Task: estimate the DFT-PBE result for the point defect Ga(Co) in tetragonal Cl₂Co in I4̄2d, #122 (site fraction 1/10).
Answer: net spin magnetization integrated over the cell 2.003 μB and largest atomic spin magnetic moment 2.323 μB

Q: What does DFT-PBEsol give for Pt substituting for Ni in CoNiSi4 in R-3m (1 in 4)?
A: The a-axis lattice constant is 3.804 angstrom, the length of lattice vector c is 18.70 angstrom, the average nearest-neighbor distance at the 8-coordinate dopant site is 2.442 angstrom and the volume change per atom is 2.912 %.

Task: estimate the r2SCAN+D4 result for hexagonal ordered GaTe₀.₅Se₀.₅ in P6̄m2, #187.
Answer: ΔH_f -0.52 eV per atom

Q: What does DFT-r2SCAN give for h-Al₂Ti (010) (12.2 Å thick layer)?
A: The DOS near E_F (about ±0.2 eV) is 0.441 states/eV per atom.